## clean Si(001) 2×1, reaction PH3(g) → PH2* + H* (dissociative adsorption) at the two atoms of one dimer (bare Si and bare Si), 2.36 nm² cell
r2SCAN+rVV10 results
remark: not checked against measurements
pre-reaction adsorption energy, negative when bound: -1.30 eV
reaction energy from separated reactants to product: -2.39 eV